Simulation summary

low-density amorphous InGaZnO4 (4.75 g/cm³), O atom (bonded to 1 In, 1 Ga and 1 Zn at 1.78 to 2.05 Å), quenched structure 3, no defects
functional: LAK on r2SCAN geometries
remark: such values missed their lab check; a learned potential made the glass
¹⁷O quadrupolar coupling constant C_Q: 4.40 MHz

B19 AuCd
functional: r2SCAN + Boltzmann transport
remark: this method missed its lab check
electron mean free path in the a direction at 295 K, as the ρλ product over the electron-phonon resistivity: 13.0 nm
b-axis electron mean free path at 295 K, ρλ/ρph: 11.4 nm
electron mean free path λ along c at 295 K, from the ρλ product and the phonon-limited resistivity: 11.8 nm
λe along a (current-weighted, T = 295 K): 13.4 nm
current-weighted electron mean free path along the b axis at 295 K: 12.2 nm
current-weighted average electronic mean free path in the c direction at 295 K: 12.2 nm

dissociative electron attachment to gas-phase GaS yielding S⁻ and Ga
functional: r2SCAN-D4//ωB97X-D3(BJ)
remark: not checked against measurements
reaction threshold energy from thermochemistry at 0 K: 1.64 eV

aqueous conversion of [Ta(HPO4)(OH)4(H2O)]⁻ (octahedral, singlet, ligand bound by 1 phosphoryl O, protonated at phosphoryl O) to [Ta(H2PO4)(OH)5]⁻ (octahedral, singlet, ligand bound by 1 phosphoryl O, protonated at phosphoryl O ×2), balanced by liquid water; ligand, in any protonation state: phosphate
functional: PBE0-D3(BJ)/SMD//B3LYP-D4 with no outer waters
remark: not checked against measurements
ΔG°(25 °C): 4.5 kJ/mol

In-Ga-Zn oxide (amorphous, 2:1:3 metal atomic ratio), Zn atom (bonded to 4 O; 3.69 Å from the defect) at an O vacancy holding one H (charge +1; as H on metal; the missing O was bonded to 2 In, 1 Ga and 1 Zn; nearest metals In at 2.1 Å, In at 2.3 Å, Ga at 2.3 Å, Zn at 3.0 Å and Zn at 3.4 Å)
functional: r²SCAN
remark: not checked against measurements; a learned potential made the glass; without the cell's charged background, about 0.2 eV higher per unit of positive charge; with the core hole its sign may differ
initial-state contribution to the Zn 1s binding energy shift from the average over Zn atoms in the defect-free film: 0.12 eV
Zn 1s BE shift (initial state only, same atom, defective minus pristine): 0.07 eV

reaction NiCp(NO)* → Ni(NO)* + (Cp)* on Ni-terminated δ-Ni2Si(100) (axes b < a < c)
functional: RPBE//rev-vdW-DF2
activation barrier relative to the adsorbed reactant: 1.00 eV
ETS relative to the gas-phase reactant: -0.34 eV

heavily In-doped 4H-SiC (P6_3mc) with 6.25% substitution on the C sublattice (3.0×10²¹ cm⁻³), uncharged dopants in a regular array, each on a hexagonal site next to 4 silicon atoms, r2SCAN lattice as before doping, 3m symmetry at the dopant, SOC ignored
functional: LAK on r2SCAN geometries
remark: not checked against measurements; another form is close in energy, and other methods may prefer it
calculated mean energy of the lowest majority-spin impurity band in the gap (above the valence band edge): 0.40 eV
calculated bottom of the lowest majority-spin impurity band in the gap (above the valence band edge): -0.03 eV
calculated top of the lowest majority-spin impurity band in the gap (above the valence band edge): 0.75 eV
lowest in-gap impurity-band filling (majority spin): 100 %
share on In of the lowest majority-spin impurity band in the gap: 19 %
share on In's neighbors of the lowest majority-spin impurity band in the gap: 28 %

wurtzite-type Al0.83Sc0.17N with lanthanum substituted on 4.17% of the cation sites, zero stress, one Al38Sc8La2N48 SQS supercell, coherent switching path through the planar layered-hexagonal structure
functional: HSE06 on r2SCAN+rVV10 geometries
remark: not checked against measurements
energy barrier to polarisation reversal, ΔEb: 200.7 meV per formula unit

β-phase Si3N4(0001) (areal densities: OH 6.0 nm⁻², NH 6.0 nm⁻²), ordered monolayer of the silanetriol C18H40O3Si (O-H* + R-Si(OH)3 → O-Si(OH)2R* + H2O, R = octadecyl), Γ = 2 molecules nm⁻², 1/cell
functional: rev-vdW-DF2
remark: this kind of calculation missed its lab check; such changes were mostly too negative; the silanes aren't cross-linked
coating-induced work function change Δφ from the vacuum level shift under flat-band conditions: -1.41 eV

the gas-phase dissociation COF2⁻ → FCO⁻ (much stretched) + F
functional: ωB97M-V//ωB97X-D3(BJ)
remark: not checked against measurements
D(0 K): 2.87 eV

gas-phase reaction GaH2(SiMe3) → GaH + SiHMe3
functional: ωB97M(2)//PBE0-D3(BJ)
remark: not checked against measurements
single-step enthalpy barrier at 298 K: 140.8 kJ/mol

O segregated at the Σ7 (21-30)[0001] symmetric tilt grain boundary in hcp Ru, Γ = 1/0.61 atoms/nm²
functional: RPBE
remark: only its sign in r2SCAN was checked against measurements; the host has moments that may be an artifact
Rice-Wang change in work of separation per solute atom, solute at its most stable site on either fracture surface (negative if embrittling): -2.21 eV

HCO* → CO* + H* on Ir(211)
functional: rev-vdW-DF2
remark: not checked against measurements
surface reaction energy ΔE, each adsorbate in its own cell: -1.12 eV

OH-terminated α-cristobalite SiO2(101) with 4.9 single Si-OH groups per nm², band of the Si-O stretch of OH bonded to Si (mixed with the motion of the slab's own bonds; the higher in wavenumber of 2 such; one mode per cell) at the reacting site after the step O-H* + HfCp(NMe2)3 → O-Hf(C5H5)(NMe2)2* + HNMe2, cell covering 1.6 square nanometres
functional: GGA-PBEsol
remark: not checked against measurements; the product may have lower forms
absolute IR intensity A per cell (E-field perpendicular to the surface): 24 km/mol

Pca2₁ HfO2 with 3.12% Mg on cation sites, compensated by vacancies on 1.56% of O sites, εxx = εyy = +3% referred to the polar phase's (111) plane, this phase's own lowest-energy orientation, one SQS realization, Hf31MgO63
functional: r2SCAN+rVV10
crystal volume per cation-sublattice site: 34.23 Å3
half the trace of the in-plane stress tensor (tensile positive): 9.2 GPa

near-interface N-Si2 dangling bond in the Si2N2O/Si(001) system, 4.7 angstroms inside the Si2N2O (amorphous) from interface 2
functional: HSE
remark: one site in one model; one charge is only metastable; this method missed its lab check
optical (vertical) transition level ε_opt(0→-1) above the valence band edge of Si: 0.68 eV
E_rel (q: 0 → -1, after the vertical transition): 1.01 eV
mass-weighted atomic displacement on charge capture or emission, ΔQ (0/-1): 1.8 amu^½ Å

the gas-phase reaction ScMe3 + H2O → ScMe2(OH) + CH4
functional: ωB97M-V//PBE0-D3(BJ)
remark: not checked against measurements
reaction enthalpy at 298 K: -198.1 kJ/mol
G(products) − G(reactants) at 298 K and 1 bar: -192 kJ/mol
G(products) − G(reactants) at 500 K and 1 bar: -188 kJ/mol
G(products) − G(reactants) at 700 K and 1 bar: -183 kJ/mol

In-Ga-Zn oxide (amorphous, 3:1:2 metal atomic ratio), H atom (of a hydroxyl; nearest O at 1.023 and 1.51 Å; its O has Zn at 1.94 Å (which has 4 O), In at 2.13 Å (4 O)) at interstitial H (charge -1; as a hydroxyl; nearest metals Zn at 2.5 Å, Ga at 2.6 Å, Zn at 2.6 Å, Zn at 2.6 Å and In at 2.7 Å)
functional: LAK on r2SCAN geometries
remark: such values missed their lab check, which had only other elements; a learned potential made the glass; it may ionize in a larger cell; metals trap two of the electrons, and in HSE06 such forms are almost never as stable as charge +1; includes a lasting rearrangement of the glass
²H quadrupole coupling constant C_Q: 0.139 MHz
ηQ: 0.14

gaseous YCl3(NH3)
functional: PBE0-D3(BJ)
electric dipole moment: 4.99 D
HOMO eigenvalue: -8.60 eV
calculated E_LUMO − E_HOMO: 7.24 eV
zero-point vibrational energy: 108.2 kJ/mol
standard entropy S° at 298 K: 402 J/(mol K)
harmonic wavenumber of the strongest infrared band: 359 cm-1

gas-phase dissociative ionization e⁻ + SiCl2(NMe2) → SiCl(NMe2)⁺ + Cl + 2 e⁻
functional: PBE0-D3(BJ)//ωB97X-D3(BJ)
remark: not checked against measurements
reaction threshold energy from thermochemistry at 0 K: 11.27 eV

pyrite-type OsO2, geometry optimized at the r²SCAN level
functional: HSE
ρ₀ × λ, isotropic constant electron mean free path: 16.5 ×10⁻¹⁶ Ω m²

MgO, substitutional Ce on the Mg site, defect charge +2, concentration 1e20 cm⁻³, carrier-phonon scattering not included
functional: HSE06 (partly with r2SCAN force constants) + T-matrix and Boltzmann transport
remark: the same calculation in r2SCAN missed its lab check on dopants that give free carriers
LTC at 300 K with the defect modelled solely by its mass difference ΔM: 43.6 W/mK

interstitial H near the interface of orthorhombic Hf0.5Zr0.5O2(100) on amorphous SiO2, 0.9 Å into the amorphous SiO2 from interface 1, bonded to 1 O at charge +1, bonded to 1 Si at charge -1, Fermi level at the VBM of orthorhombic Hf0.5Zr0.5O2, against H2 molecules
functional: HISS
remark: one site in one model; the H stays a proton, with its electrons on the stack's own atoms; not checked against measurements
formation energy, charge state 0: 1.78 eV

the gas-phase dissociative ionization e⁻ + GeHI → GeI⁺ + H + 2 e⁻
functional: PBE0-D3(BJ)//ωB97X-D3(BJ)
remark: not checked against measurements
reaction threshold energy from thermochemistry at 0 K: 9.89 eV

Si0.5Ge0.5(100)-(2×1):H (one H per dimer atom), etch step (*Ge)2(*SiH)GeH + OH(g) → (*Ge)2(*SiH)Ge• + H2O(g) (OH• taking H), computational cell spanning 1.22 nm² in the surface plane
functional: r2SCAN+rVV10
remark: not checked against measurements; one random arrangement of the alloy
energy of reaction for infinitely separated reactants and products: -2.07 eV
reaction energy from separated reactants to adsorbed products: -2.33 eV
desorption energy of the gas-phase product: 0.26 eV

gaseous RuMe3, name: trimethylruthenium
functional: ωB97M-V//ωB97X-D3(BJ)
remark: not checked against measurements
IE_v: 7.55 eV
AIE: 7.41 eV
electron affinity (vertical): 0.75 eV
EA_adiab: 0.88 eV
vertical detachment energy of the anion: 0.85 eV

Al(C2H5)2(EtCp) adsorbed on Al/Ni-terminated NiAl(110)
functional: r2SCAN+rVV10//rev-vdW-DF2
remark: the same calculation in rev-vdW-DF2 missed its lab check on binding energies; a bond is so stretched that an adsorbate may be little more than its pieces; some starts fell apart, so it may be short-lived
Gibbs free energy change on adsorption (harmonic) at 200 °C and 10 Pa: -0.23 eV
Gibbs free energy change on adsorption (harmonic) at 300 °C and 10 Pa: 0.08 eV
Gibbs free energy change on adsorption (harmonic) at 400 °C and 10 Pa: 0.38 eV

nickeline (NiAs) (space group P63/mmc), (10-10) top surface, current in that plane and perpendicular to [-12-10], single crystal with fully diffuse surfaces
functional: r2SCAN + a Boltzmann size-effect model
remark: not checked against measurements; its bulk resistivity comes from a calculation that missed its lab check; the lattice has imaginary phonons at 295 K in one or more functionals
resistivity of a 5 nm wide square wire at 295 K: 31.5 μΩ-cm
resistivity of a 10 nm wide square wire at 295 K: 22.6 μΩ-cm
resistivity of a 20 nm wide square wire at 295 K: 18.0 μΩ-cm

tetragonal (P42/nmc) HfO2 co-doped with 3.12 at.% Gd and 3.12 at.% Nb (cation basis), unstressed, disorder represented by a single Hf30GdNbO64 quasirandom cell
functional: r²SCAN
remark: not checked against measurements
average high-frequency dielectric constant ε∞: 4.76

single He atom on freestanding graphene with one C monovacancy, physisorbed
functional: HSE06-D3(BJ) on r2SCAN+rVV10 geometries
net spin magnetic moment μs: 2 Bohr magnetons

t-HfO2, Mo at an interstitial site
functional: DD-RSH-CAM
remark: a lower state may be missing; this method missed its lab check on levels
emission linewidth at 300 K for electron capture by the +3 charge state: 0.67 eV

quartz-type GeO2, diffusion of the N_O-V_O complex, path: the lowest for long-range travel, charge -1
functional: GGA-PBEsol
remark: a rival form or path lies close; depends on the cell's size; not checked against measurements
activation volume for migration (positive when the barrier increases with pressure): 13.5 Å3
rate of change of the diffusion barrier with equibiaxial tensile strain in the (001) plane: -42 meV/%
minimum strain derivative of the migration barrier over orientations, uniaxial stress along [100] (tensile strain positive): -30 meV/%
maximum strain derivative of the migration barrier over orientations, uniaxial stress along [100] (tensile strain positive): 3 meV/%